Calculated properties

compound & space group & functional & result \\
\hline
NiMnAl₂O₆ & No. 146 & r²SCAN+U & magnetic moment 0.10 μB/atom \\
GaN₃ & No. 215 & r²SCAN with independent particles and HSE06's gap & Abbe number 11.4; spread of the onset of absorption between polarisations 0.00 eV; electronic permittivity by independent particles 1.66; limiting solar efficiency of a film 500 nm thick 0.0 %; absorption coefficient at 589 nm 0.00 per μm \\
PbHfO₃ & No. 148 & r²SCAN & formation energy -2.72 eV/atom \\
CuNi3O7 & P-1 & r²SCAN & volume 9.7 Å³/atom \\
(21̄1̄3) NaLiSn₂Br₃Cl₃ surface & No. 146 & r²SCAN+rVV10 & surface energy 0.23 J/m2 \\
Cr2O4F & P4/n & r²SCAN & formation energy -2.17 eV/atom \\
CuB₂P₅ & No. 121 & r²SCAN & computed band gap 0.24 eV \\
Ni₃CuBe₄ & No. 229 & r²SCAN & resistivity at 300 K 8.5 μΩ cm \\
Ir₂Si₃ & No. 194 & G₀W₀@r²SCAN & lifetime of electrons at 2 eV by G0W0 10.7 fs; inelastic mean free path of electrons at 2 eV by G0W0 8.1 nm; inelastic mean free path of electrons at 5 eV by G0W0 1.9 nm; lifetime of holes at 2 eV by G0W0 10.4 fs; inelastic mean free path of holes at 2 eV by G0W0 2.6 nm \\
CaLuHf₂N₄ & No. 10 & r²SCAN & density 10.38 g/cm³; energy above competing phases 10 meV/atom; cohesive energy 6.71 eV/atom; states at Fermi level 0.14 per eV per atom \\
Ca₂Ir₂O₇ & No. 227 & Meep, on r²SCAN & wire-grid extinction ratio at 248 nm 15.0 dB; wire-grid transmittance at 248 nm 47 % \\
BONH2 & P212121 & r²SCAN & density 2.31 g/cm³; energy above competing phases 5 meV/atom; cohesive energy 4.94 eV/atom \\